Simulation summary

Task: estimate the r2SCAN ΔSCF result for the nearest metal to an H on metal at interstitial H (charge -1) in amorphous In-Ga-Zn oxide (In:Ga:Zn = 2:1:1) (remark: not checked against measurements; a learned potential made the glass; some sites include a lasting rearrangement of the glass; most sites probably have a lower form).
Answer: dispersion (1 s.d.) of gallium 2p core-level shifts among the 7 such sites occupied by gallium 0.20 eV, dispersion (1 s.d.) of indium 3d core-level shifts among the 10 such sites occupied by indium 0.24 eV and dispersion (1 s.d.) of zinc 2p core-level shifts among the 10 such sites occupied by zinc 0.21 eV

Task: estimate the optB88-vdW//rev-vdW-DF2 result for Mo(CH3NCH2)(N(CH3)2)3 adsorbed on Mo(321) (remark: the same calculation in rev-vdW-DF2 missed its lab check; some starts fell apart, so it may be short-lived).
Answer: energy of formation from Mo(s), CH4(g), NH3(g) and H2(g) 4.51 eV

Task: estimate the transition-state theory on rev-vdW-DF2//r2SCAN+rVV10 result for the reaction C8H17S* → C8H16 + SH* at a full inhibitor layer of 1-octanethiol (bound by OctSH + OH* → C8H17S* + H2O; 4.5 per nm²) on non-crystalline Al2O3 with 7.2 surface OH groups per square nanometer (1.11 nm² supercell) (remark: r2SCAN+rVV10 missed its lab check on layers' densities and losses; one patch of a glass that a learned potential made; the slab has a lower form; with estimated vibrations).
Answer: log10 k_fwd (k_fwd in s⁻¹) at 250 °C -6.4

Task: estimate the transition-state theory on HSE06-D3(BJ)//r2SCAN+rVV10 result for tricarbonyl(cycloheptatriene)molybdenum adsorbed on Cu2O(100) slab with 5.6 bridge-bonded OH per nm² (native Cu oxide model) (1.43 nm² supercell, gas pressure 10 Pa) (remark: not checked against measurements).
Answer: log10(equilibrium coverage) of the molecularly adsorbed species at 250 °C, as a fraction of sites and with reactions neglected -4.6

Task: estimate the HSE06 result for the point defect Zn_In in IGZO in #10 (cation-ordered structure, In site coordinated by 6 O, average distance 2.19 Å, total magnetic moment 2 μB for q = +1 and 1 μB for q = 0).
Answer: (+/0) CTL above the VBM 0.14 eV and (+/0) CTL below the CBM 2.88 eV

Q: What does rev-vdW-DF2 give for CH3C adsorbed on the Al/Ir-terminated IrAl(110) surface (remark: this method missed its lab check)?
A: The ΔE_form (ref. CH4(g) and H2(g)) is 1.66 eV.

Q: What does r2SCAN+rVV10 give for the reaction O-SiH2(NEt2)* + OH → O-SiH(NEt2)* + H2O (hydrogen abstraction by a radical; following O-H* + SiH2(NEt2)2 → O-SiH2(NEt2)* + HNEt2; the grafted Si is bonded to one O of the surface) on SiO2(101) (α-cristobalite, 4.9 single silanols/nm²) (1.63 nm² supercell)?
A: The highest occupied level of the slab relative to the vacuum level before the reaction is -6.23 eV, the slab LUMO energy relative to vacuum before the reaction step is -1.05 eV, the E_HOMO (slab, vs. vacuum, after reaction, any gas product removed) is -4.86 eV and the slab LUMO energy relative to vacuum after the reaction step (any gaseous product removed) is -2.55 eV.

Q: What does r2SCAN give for a B_Mg-B_Mg pair in periclase (magnesium oxide) (charge 0, C2 symmetry, local vibrational mode: the 5th highest of 6) (remark: its lab check passed, but had no case like this; the structure may be metastable in r2SCAN; may lie within the host's longitudinal optical band)?
A: The vibrational frequency in the harmonic approximation is 729 cm⁻¹ and the harmonic vibrational wavenumber after ¹¹B → ¹⁰B substitution at both B sites of the defect is 747 cm⁻¹.

Q: What does HSE06-D3(BJ)//r2SCAN+rVV10 give for BCl3 adsorbed on H/Si0.5Ge0.5(100)-(2×1) (two H per dimer, one on each atom) (1.22 nm² supercell) (remark: not checked against measurements; one random arrangement of the alloy)?
A: The adsorption energy of the intact molecule, negative when bound is -0.39 eV.

Q: What does HSE06 give for an O vacancy in a stack of amorphous HfO2 between TiN(111) electrodes with 5.2 more O per nm² (9.4 Å from the electrode's outer plane at interface 1, in the amorphous HfO2, at a site bonded to 4 Hf, 8.6×10¹³ per cm²) (remark: one site in one model; includes a false magnetism of the electrode)?
A: The q at EF of the electrode is 0.00 e, the electrons donated by the defect to the electrode (Bader) is 0.01 and the shortest distance between Hf atoms across the vacancy is 3.08 Å.

Q: What does r2SCAN on HSE06 geometries give for the point defect Ti_Hf in monoclinic hafnium oxide (charge -1, spin 1/2, about C1 symmetry, nucleus: O with 2 Hf at 2.02 to 2.04 Å and 1 Ti at 2.06 Å, 2.06 Å from the atom with the most spin)?
A: The oxygen-17 quadrupole coupling constant (QCC) is 0.50 MHz and the net unpaired spin inside the atomic Voronoi polyhedron is -0.003 electrons.

Task: estimate the a collision-limit estimate on ωB97M(2)//PBE0-D3(BJ) result for the gas-phase reaction Cu(dmamp)2 → Cu(dmamp) + dmamp (dmamp: 1-dimethylamino-2-methyl-2-propoxo) (remark: not checked against measurements).
Answer: upper bound on log10(k∞/s⁻¹) at 200 °C -16.9, upper bound on log10(k∞/s⁻¹) at 300 °C -10.2 and upper bound on log10(k∞/s⁻¹) at 400 °C -5.4

Q: What does r2SCAN give for the point defect v_In in zinc-blende indium phosphide (charge -3, atom: In with 4 P at 2.52 to 2.60 Å, 4.0 Å from the defect)?
A: The ground-state Bader charge of In is 0.79 e and the Bader charge difference Δq of In (defective minus pristine crystal) is -0.03 e.

Task: estimate the r2SCAN result for cubic SiC (3C, F-43m) doped with 7.6×10²⁰ cm⁻³ Al (1.56% of the C sites) (neutral dopants in a periodic supercell, lattice constants fixed at the undoped r2SCAN values, -43m site symmetry) (remark: not checked against measurements).
Answer: average Al nearest-neighbor distance 2.198 Å, deviation of the aluminum position from the ideal site 0.00 Å, total magnetic moment per dopant 1 μ_B and average nearest-neighbor distance of the replaced atom in the undoped crystal 1.887 Å

Q: What does r2SCAN+rVV10//rev-vdW-DF2 give for F adatom on Si-terminated PtSi(011) (b < a < c setting) (remark: the same calculation in rev-vdW-DF2 missed its lab check)?
A: The Ead (negative = bound) is -5.71 eV and the ΔE_form (ref. HF(g) and H2(g)) is -2.03 eV.

Q: What does r2SCAN+rVV10 give for a free-standing (100) film of 5 cation layers cut from body-centred tetragonal (P42/mnm) AlN (Miller indices referred to a 5.3 × 5.3 × 3.1 Å cell, clean surface) (remark: not checked against measurements)?
A: The surface energy (mean of both faces) is 1.94 J m⁻², the energy relative to bulk wurtzite (P63mc) is 466.1 meV per cation, the energy of the crystal that it was cut from relative to the bulk wurtzite (P63mc) phase is 71.5 meV per cation and the abs. face-to-face vacuum-level offset is 0.00 eV.

Q: What does RPBE on rescaled r2SCAN geometries give for O hopping between interstitial positions in titanium monosilicide in #62 (remark: not checked against measurements)?
A: The migration barrier for 3D diffusion without ZPE correction is 1.21 eV and the 3D diffusion barrier with r2SCAN zero-point correction is 1.19 eV.

Q: What does RPBE//rev-vdW-DF2 give for the reaction Ir(C2H4)2(Cp)* + O* → Ir(C2H4)2* + cyclo[CH(O)CHCHCHCH]* on Ir(211) (remark: this method puts whole depositions too far uphill)?
A: The reaction energy for separately adsorbed reactants and products is -1.55 eV.

Task: estimate the r2SCAN+rVV10 result for one CO molecule in a-SiN:H ([H] = 20 at.%, cell composition Si44N62H26) (bottleneck of one cell, ring atoms: 9 Si and 9 N, center to nearest atom of unperturbed glass: 1.26 Å, shortest contact: 2.07 Å for O–H) (remark: the glass is a bond-switching model; for the intact gas, which may also react with the glass).
Answer: jump length across the barrier 4.7 Å, net displacement of the most displaced host atom in the barrier-crossing event 0.6 Å, diffusion barrier of that individual hop from its less stable site, with coarser settings 0.82 eV and migration energy Em for that individual jump from its deeper side, computed with coarser settings 1.85 eV

Q: What does r2SCAN+rVV10 give for the etch step (*Si)(*SiH)2SiH + NH3(g) → (*Si)(*SiH)SiH(NH2) + *SiH2 (NH3 breaking the Si-Si chain bond) on H-terminated Si(110) (one H per surface Si atom) (1.25 nm² surface cell)?
A: The length of the new silicon–nitrogen bond in the reaction product is 1.72 Å and the length of the new silicon–hydrogen bond in the reaction product is 1.49 Å.

Task: estimate the scalar-relativistic r2SCAN result for the isolated neutral K–Cr diatomic system (lowest electronic state found, interaction energy divided by the bare nuclear Coulomb repulsion) (remark: not checked against measurements).
Answer: screening function Φ(R = 0.2 Å) 0.266, screening function Φ(R = 0.25 Å) 0.209, screening function Φ(R = 0.3 Å) 0.165, screening function Φ(R = 0.35 Å) 0.130, screening function Φ(R = 0.4 Å) 0.104 and screening function Φ(R = 0.45 Å) 0.0838

Task: estimate the r2SCAN result for an O atom (bonded to 2 In and 1 Ga at 1.81 to 2.15 Å) (the higher in coupling of 2 such) in amorphous In-Ga-Zn oxide (In:Ga:Zn = 3:2:1) (defect-free, quenched sample 1) (remark: such values missed their lab check; a learned potential made the glass).
Answer: C_Q(¹⁷O) 4.85 MHz and asymmetry parameter of the nuclear quadrupole interaction 0.74

Q: What does HSE06//r2SCAN+rVV10 give for OH-covered m-ZrO2(-111) with 4.5 nm⁻² bridge-bonded OH, after one-for-one Cl-for-OH exchange of 4.5 OH nm⁻² (1.33 nm² surface cell)?
A: The E_VBM − E_vac for the upper half of the slab is -8.24 eV and the E_LUMO − E_vac for the upper half of the slab is -3.32 eV.

Q: What does PBE0-D3(BJ)/SMD//B3LYP-D4 give for Si–O bond cleavage in SiF3-OSiH3 (SiO2 cluster model) by HF with HCl in aqueous solution (3 extra explicit H2O, [preassociated etchant] = 1 M, associative alternative to the lowest-energy path found) (remark: this method missed its lab check)?
A: The maximum Gibbs energy rise from the reactants or any minimum to a later transition state at 25 °C is 55.2 kJ/mol.

Task: estimate the PBEsol result for scandium-doped tetragonal ZrO2 (space group P42/nmc) with Sc on 6.25% of its cation sites and compensating vacancies on 1.56% of its O sites (epitaxially strained to the (001) plane of the polar phase at -3% biaxial strain, in its own lowest-energy orientation, single Zr30Sc2O63 SQS) (remark: not checked against measurements).
Answer: minimum pseudocubic lattice parameter 4.898 Å, second-longest pseudocubic lattice parameter 5.089 Å and longest pseudocubic lattice parameter 5.196 Å

Q: What does optB88-vdW//rev-vdW-DF2 give for the reaction CCHCHCHCCH2CH2CO* → CCHCHCHCCHCH2CO* + H* on Rh(211) (remark: not checked against measurements)?
A: The reaction energy for separately adsorbed reactants and products is -0.37 eV.

Task: estimate the r2SCAN+rVV10 result for the reaction Si-CH3 + H2S → Si-SH + CH4 of one molecule with one Si-CH3 bond in organosilicate glass (SiCOH) with two methyl groups to three Si (modelled as Si27C18O45H54) (at one 1.84 Å bond picked as typical, with the attacked Si bonded to 3 O and 1 C, and the leaving C to 3 H and 1 Si at angles of 111°, 111° and 111° to the bond) (remark: not checked against measurements; the glass is a bond-switching model).
Answer: reactant complex energy with respect to the isolated molecule and the empty glass -0.13 eV

Task: estimate the PBE0-D3(BJ)/SMD//B3LYP-D4 with no outer waters result for the aqueous conversion of [Co(C2O4)(OH)(H2O)3]⁻ (octahedral, quartet, ligand bound by 2 carboxyl O) to [Co(C2O4)(OH)(H2O)]⁻ (tetrahedral, quartet, ligand bound by 2 carboxyl O) (balanced by liquid water; ligand, in any protonation state: oxalate) (remark: not checked against measurements).
Answer: standard Gibbs energy change (ΔG°, 25 °C) -0.4 kJ/mol

Task: estimate the transition-state theory on rev-vdW-DF2//r2SCAN+rVV10 result for TiCl4 adsorbed on a full inhibitor layer of aniline (bound by aniline → C6H6N* + ½ H2; 4.5 per nm²) on bare TiN(100) (1.78 nm² cell, gas at 10 Pa) (remark: not checked against measurements; its electronic state is in doubt; the adsorbed precursor has a lower state, perhaps behind a barrier; with estimated vibrations).
Answer: log10(equilibrium coverage) of the molecularly adsorbed species at 250 °C, as a fraction of sites and with reactions neglected -9.4

Task: estimate the r2SCAN+rVV10 result for a free-standing rock-salt (Fm-3m) ZnO(100) slab with 6 cation layers (bare surfaces) (remark: not checked against measurements; the k-mesh can miss a band edge).
Answer: electron affinity E_vac − EC (bulk EC, avg. of both faces) 3.75 eV

Q: What does LAK on r2SCAN geometries give for an O atom (bonded to 1 Ga and 3 Zn at 1.90 to 2.24 Å) in amorphous ternary oxide containing gallium and zinc in a mole ratio of 1 to 2 (melt-quench model no. 2, without defects) (remark: such values missed their lab check; a learned potential made the glass)?
A: The C_Q(¹⁷O) is -2.44 MHz.

Task: estimate the r2SCAN+rVV10//rev-vdW-DF2 result for the reaction O2* → 2 O* on Ru/Si-terminated CsCl-type RuSi(110) precovered with 13.4 O per nm² (surface cell area 0.97 nm²) (remark: not checked against measurements; the surface itself rearranges; the layer rearranges into a higher form than its reference, and a lower one may exist; an adsorbed state may be short-lived; it may split as it lands; the layer rearranges into a lower form than its reference; the layer has a lower arrangement that the search missed; may include a further rebuilding of the surface).
Answer: reaction energy for separately adsorbed reactants and products -3.95 eV